We ran r2SCAN on orthorhombic La3ZnGe2 (space group Pnma, No. 62) and found that its principal EFG component V_zz at the Zn site is 0.42 ×10²¹ V/m², its asymmetry parameter η of the Zn EFG tensor is 0.01, its magnitude of the Zn quadrupole coupling constant is 1.25 MHz and its Zn NQR frequency ν_NQR (highest line) is 0.375 MHz.
When CaRhBi2 (space group Cmcm) is calculated with r2SCAN+rVV10, the unscreened plasma energy of the conduction electrons is 3.50 eV, the minimum unscreened plasma energy over polarizations is 2.64 eV, the position of the lowest plasmon resonance is 14.67 eV, the α_s (opaque sample) is 47 %, the fraction of daylight transmitted by a 10-nm-thick film is 28 % and the hyperbolic bandwidth is 0.00 eV.